the 180° domain wall on (010) in polar orthorhombic (Pca21) ZrO2, with the tetragonal pattern kept and the polar layers in register, at -1% biaxial strain across the polar axis | DFT-PBEsol (remark: not checked against measurements; the cell's two walls differ) | wall energy 327.9 mJ/m² | barrier for the whole wall to move one step (with oxygen staying in its cation tetrahedron) 43.2 mJ/m²
the gas-phase ligand exchange ZrF4 + Zn(C2H5)2 → Zr(C2H5)F3 + Zn(C2H5)F | PW6B95-D3(BJ)//ωB97X-D3(BJ) (remark: not checked against measurements) | reaction enthalpy at 298 K 98.7 kJ/mol
monoclinic GaInO4Zn in P2/m, complex of Li incorporated on the Zn sublattice and Si incorporated on the Ga sublattice, Ga and Zn ordered in rows, charge +1, spin 1/2, about C1 symmetry, nucleus: O with 2 Ga at 1.86 to 2.08 Å and 2 Zn at 2.04 to 2.05 Å, 2.68 Å from the atom with the most spin | DFT-HSE06 | principal ¹⁷O hyperfine value (smallest in size) 4.39 MHz | principal ¹⁷O hyperfine value (middle in size) 4.62 MHz | principal ¹⁷O hyperfine value (largest in size) -18.3 MHz | core-polarization part of the isotropic ¹⁷O hyperfine coupling 6.16 MHz
dried amorphous SiO2 surface with strained, exposed Si and a free OH density of 1.4 nm⁻², O atom (in C7H5CoO2; bonded to C) of reacted CoCp(CO)2 (inserted into a surface Si-O bond), surface coverage 0.69 nm⁻² | HSE06 ΔSCF on r²SCAN+rVV10 geometries (remark: not checked against measurements; one small patch, and a learned potential made the glass; the surface is metastable, as it has a lower form; other products may be lower) | core-level O 1s binding-energy shift (relative to O bonded to C in gaseous CoCp(CO)2) -1.93 eV
GeCl4 adsorbed on hydroxylated monoclinic HfO2(-111), with 2.3 terminal OH and 2.3 bridging OH per nm², coverage 0.76 per nm², reacted: split into GeCl3 (on Hf and O) and Cl (on Hf), 1 Ge-Cl bond opened | RPBE-D3//r²SCAN+rVV10 (remark: not checked against measurements; other products may be lower) | reactive adsorption energy from the gas (negative if exothermic) -1.15 eV
diamond cubic Si, complex of a substitutional C dopant and interstitial H, charge 0, spin 1/2, about C3v symmetry, nucleus: Si with 4 Si at 2.35 to 2.37 Å, 3.86 Å from the atom with the most spin, mean of 6 alike | PBEsol on HSE06 geometries | net spin on the atom (in its Voronoi cell) 0.007 electrons
isolated neutral Cu–I atom pair, CM-frame energies, classical scattering off the repulsive wall of the lowest electronic state found | scalar-relativistic ωB97M-V (remark: not checked against measurements) | momentum-transfer cross section (at 100 eV) 4.33 Å² | momentum-transfer cross section (at 300 eV) 2.81 Å² | momentum-transfer cross section (at 1000 eV) 1.58 Å² | momentum-transfer cross section (at 3000 eV) 0.833 Å²
amorphous In-Ga-Zn oxide (In:Ga:Zn = 5:1:3), O atom (bonded to 4 In at 2.13 to 2.28 Å), defect-free, quenched sample 4 | r²SCAN with semicore states (remark: such values missed their lab check; a learned potential made the glass) | quadrupole coupling C_Q of ¹⁷O -1.04 MHz
bare W(110) substrate, ordered monolayer of the phosphonic acid C4H11O3P (R-PO(OH)2 → RPO3* + H2, R = butyl), areal density 4.72 nm⁻², 1-molecule supercell | r²SCAN+rVV10 on rev-vdW-DF2 geometries (remark: not checked against measurements) | reaction energy per molecule (from the uncoated surface and the gas, negative if favourable) -3.84 eV | work function of the uncoated surface 5.02 eV
surface reaction Ti(CH3)Br3(a) → TiBr3(a) + CH3(a) over Al-terminated TiAl(110) (γ phase) | harmonic transition-state theory on rev-vdW-DF2 (remark: this method missed its lab check on barriers) | log10 of the forward rate constant in s⁻¹ (200 °C) 7.5 | log10 of the forward rate constant in s⁻¹ (300 °C) 8.6 | log10 of the forward rate constant in s⁻¹ (400 °C) 9.4 | log10 of the backward rate constant in s⁻¹ (300 °C, per site at unit coverages) 9.7
cubic CoSi in P213, Re incorporated on the Si sublattice | DFT-r2SCAN (remark: not checked against measurements) | formation energy relative to that of Re's most stable site (extreme Co-rich limit, where a native defect costs no energy) 0.00 eV | formation energy relative to that of Re's most stable site (extreme Si-rich limit, where a native defect costs no energy) 3.25 eV | formation energy relative to that of Re's most stable site (chemical potentials midway between their two extremes) 1.57 eV
rupture of the Si–N linkage of SiF3–N(SiH3)2 (a molecular model of silicon nitride) by H3PO4 and H3O⁺ acting together in water, microsolvated by 3 additional H2O, c(preassociated etchant) = 1 mol/L, associative path | ωB97M-V/SMD//B3LYP-D4 (remark: this method missed its lab check) | Gibbs energy of the reactant complex relative to the separated reactants (25 °C) 27.2 kJ/mol | Gibbs energy of the first transition state relative to the separated reactants (Si-O forms, 25 °C) 31.0 kJ/mol | Gibbs energy of the first intermediate relative to the separated reactants (adduct, 25 °C) 18.9 kJ/mol | Gibbs energy of the second transition state relative to the separated reactants (H transfer, 25 °C) 35.4 kJ/mol | Gibbs energy of the second intermediate relative to the separated reactants (adduct, 25 °C) 15.5 kJ/mol | Gibbs energy of the third transition state relative to the separated reactants (Si-N breaks, 25 °C) 29.7 kJ/mol
amorphous In-Zn-O with In:Zn = 1:1, O atom (neighbours Zn at 2.00 Å (which has 4 O), Zn at 2.02 Å (4 O), Zn at 2.09 Å (4 O), In at 2.20 Å (6 O); 3.44 Å from the defect) at an O vacancy (charge 0; the missing O was bonded to 1 In and 3 Zn; nearest metals In at 1.7 Å, Zn at 1.7 Å, Zn at 1.7 Å, Zn at 2.6 Å and Zn at 3.3 Å) | HSE06 ΔSCF on r²SCAN geometries (remark: not checked against measurements; a learned potential made the glass) | core-level O 1s binding-energy shift (relative to its element's mean in the defect-free film) 0.14 eV
interstitial oxygen in a stack of amorphous HfO2 sandwiched between Ru(0001) electrodes, depth in electrode 3.5 Å (from interface 1), sheet density 10.5×10¹³ cm⁻² | DFT-r2SCAN (remark: one site in one model) | length of the O atom's shortest bond, to Ru 1.9 Å | Bader charge of the O atom -0.98 e
gas-phase dissociation BMe2(O2CH) → BMe2 + O2CH | CCSD(T)//ωB97X-D3(BJ) (remark: not checked against measurements) | bond dissociation energy at 0 K 5.82 eV
amorphous In2O3, O atom (of a hydroxyl; neighbours In at 2.18 Å (which has 6 O), In at 2.23 Å (5 O), In at 2.36 Å (6 O); H at 0.984 Å; 0.98 Å from the defect) at interstitial H (charge +1; as a hydroxyl; nearest metals In at 2.5 Å, In at 2.6 Å, In at 2.9 Å, In at 3.1 Å and In at 3.3 Å) | LAK on r²SCAN geometries (remark: such values missed their lab check; a learned potential made the glass; the structure isn't a minimum in HSE06) | quadrupole coupling C_Q of ¹⁷O -6.10 MHz | field-gradient asymmetry η 0.64
gas-phase dissociative electron attachment e⁻ + GeH2MeCl → GeH2Cl + CH3⁻ | PBE0-D3(BJ)//ωB97X-D3(BJ) (remark: not checked against measurements) | thermochemical threshold energy at 0 K 3.37 eV
AlH3(N(CH3)3) adsorbed on Mo(110) precovered with 5.3 Br per nm², in-plane cell area 1.12 nm² | rev-vdW-DF2 (remark: the layer rearranges into a higher form than its reference, and a lower one may exist; it may split as it lands) | shortest bond from adsorbate Al to surface Mo 2.60 Å | shortest bond from adsorbate H to surface Mo 1.86 Å | Al-N bond length within the adsorbate 2.02 Å | C-N bond length within the adsorbate 1.49 Å | longest Al-H bond length within the adsorbate 1.78 Å
cubic O3Y2, native O interstitial, charge +1, spin 1/2, about C1 symmetry, nucleus: Y with 6 O at 2.16 to 2.32 Å, 2.29 Å from the atom with the most spin | r²SCAN on HSE06 geometries (remark: the isotropic part lacks core polarization) | isotropic ⁸⁹Y hyperfine coupling a 4.51 MHz | axial ⁸⁹Y hyperfine coupling b (A∥ = a + 2b) 0.11 MHz
a-AlF3, reaction Al* + F* + Sn(acac)2(g) → Al(acac)* + SnF(acac)(g) at a top Al atom (originally bonded to 5 F), surface area of 1.39 nm² per cell | ωB97M-V//r²SCAN+rVV10 (remark: not checked against measurements; one site of one small amorphous model) | reaction energy of the ligand's uptake -0.72 eV
Y-doped polar orthorhombic Hf0.5Zr0.5O2 (Pca2₁) with Y on 12.5% of cation sites and charge-compensating vacancies on 3.12% of O sites, film orientation (111), biaxial strain -2%, alloy model: one Hf14Zr14Y4O62 SQS, domain state: single, tensor axes: 1 = long axis, 3 = P direction from the fluorite reference | DFT-PBEsol (remark: not checked against measurements) | elastic constant C11 365 GPa | elastic constant C22 387 GPa | elastic constant C33 389 GPa | elastic constant C23 142 GPa | elastic constant C13 136 GPa | elastic constant C12 160 GPa
hydrolytic Si–O scission aided by H3PO4(aq) in the Si(OSiH3)2(CH3)-OSiH3 cluster representing a low-k SiCOH dielectric, 1 M etchant, 3 more waters treated explicitly, associative channel | ωB97M-V/SMD//B3LYP-D4 (remark: this method missed its lab check; the change with temperature is unreliable) | Gibbs energy barrier at 80 °C (largest rise from the reactants or any minimum reached first) 117.5 kJ/mol | log10 of the Eyring rate per bond in s⁻¹ (80 °C, 1 mol/L of etchant) -4.5 | Gibbs energy barrier at 160 °C (largest rise from the reactants or any minimum reached first) 134.6 kJ/mol | log10 of the Eyring rate per bond in s⁻¹ (160 °C, 1 mol/L of etchant) -3.3
cubic CeO2, Mg incorporated on the Ce sublattice | DFT-HSE06 | emission width at 300 K (electron capture at charge +1) 0.77 eV
second intermediate in the aqueous cleavage of the Ge-O bond of Ge(OH)2F-OSiH3 (a cluster model of SiGe's oxide) by H3PO4, 3 further explicit waters, etchant at 1 mol/L, associative path; at this point: adduct | ωB97M-V/SMD//B3LYP-D4 | Ge-O Wiberg bond order (bond to the leaving group) 0.42 | intrinsic atomic orbital charge on the central Ge 1.79 e | intrinsic atomic orbital charge on the leaving O -0.84 e
SiFI2 on Si-terminated C54-TiSi2(111) | rev-vdW-DF2 | shortest bond from adsorbate Si to surface Ti 2.56 Å | shortest bond from adsorbate Si to surface Si 2.79 Å | shortest bond from adsorbate I to surface Si 2.99 Å | F-Si bond length within the adsorbate 1.63 Å | longest Si-I bond length within the adsorbate 2.64 Å
non-crystalline In–Ga–Zn oxide with [In]:[Ga]:[Zn] = 1:3:2, O atom (bonded to 1 Ga and 3 Zn; to 1 Ga and 2 Zn without the defect; 3.43 Å from the defect) at an O vacancy (charge +2; the missing O was bonded to 1 In, 1 Ga and 1 Zn; nearest metals Zn at 2.4 Å, In at 2.5 Å, Ga at 2.8 Å, Zn at 3.1 Å and Zn at 3.3 Å) | LAK on r²SCAN geometries (remark: such values missed their lab check; a learned potential made the glass) | quadrupole coupling C_Q of ¹⁷O -2.46 MHz
transition state for diffusion of C into the Si-terminated tetragonal WSi2(112) surface, C areal density 1.2 nm⁻², path endpoints: lowest-energy sites on the surface and up to 2.15 Å below it | rev-vdW-DF2 | height of C above the clean surface's top atoms -0.38 Å | distance from C to the nearest Si 1.84 Å | Bader charge of C -1.95 e
amorphous Ga-Zn-O with Ga:Zn = 1:1, Zn atom (bonded to 3 O and 1 H; to 4 O without the defect; 1.73 Å from the defect) at an O vacancy holding one H (charge -1; as H on metal; the missing O was bonded to 1 Ga and 3 Zn; nearest metals Ga at 1.5 Å, Zn at 1.7 Å, Zn at 1.8 Å, Zn at 2.0 Å and Ga at 3.3 Å) | HSE06 on r²SCAN geometries (remark: such values missed their lab check; a learned potential made the glass; metals trap two of the electrons, and in HSE06 such forms are almost never as stable as charge +1) | quadrupole coupling C_Q of ⁶⁷Zn -11.6 MHz
4H-CSi in P63mc, Au incorporated on the Si sublattice, minimum-energy configuration at every charge state | DFT-HSE06 (remark: not checked against measurements) | relaxation volume (charge +1, Fermi level at the valence band top) 8.0 Å³ | relaxation volume (charge +1, Fermi level at the conduction band bottom) 8.4 Å³ | slope of the formation energy with tensile biaxial strain in the (001) plane (charge +1, Fermi level at the valence band top) -208 meV/% | slope of the formation energy with tensile strain under uniaxial stress along [100] (charge +1, Fermi level at the valence band top, minimum over orientations) -128 meV/% | slope of the formation energy with tensile strain under uniaxial stress along [100] (charge +1, Fermi level at the valence band top, maximum over orientations) -59 meV/%
monoclinic ZrO2(010) between TiN(001) electrodes with 5.5 more O per nm², O atom (bonded to 1 Al at 1.85 Å and 3 Zr at 2.27 to 2.29 Å; bonded to the added Al; 4.4 Å into the monoclinic ZrO2(010) from the electrode's outer plane) at Al on Zr's site (3.4 Å into the monoclinic ZrO2(010) from the electrode's outer plane) in a stack | PBEsol ΔSCF on r²SCAN geometries (remark: atoms' shifts narrowly missed their lab check; one small model of the interface; includes a wider rearrangement of the stack; atoms move off their sites; the shift's zero is unsure by a few tenths of an eV) | core-level O 1s binding-energy shift (relative to the mean line 3 to 5.5 Å from the metal in the monoclinic ZrO2(010) without the defect) 0.40 eV | initial-state part of the O 1s shift (relative to the mean line 3 to 5.5 Å from the metal in the monoclinic ZrO2(010) without the defect) 0.12 eV | final-state (screening) part of the O 1s shift (relative to the mean line 3 to 5.5 Å from the metal in the monoclinic ZrO2(010) without the defect) 0.28 eV
one Nb atom on free-standing pristine monolayer 1T-PtSe2 | r²SCAN+rVV10 (remark: this method missed its lab check; may not be converged) | energy relative to the free atom (at the transition state for passing through) -4.80 eV | energy relative to bulk Nb (at the transition state for passing through) 1.97 eV
Hf0.25Zr0.75O2 (Pca2₁) doped with Ce at 3.12% of the cation sublattice, no applied stress, one SQS realization with cell contents Zr24Hf7CeO64 | DFT-HSE06 (remark: not checked against measurements) | mean optical permittivity 4.66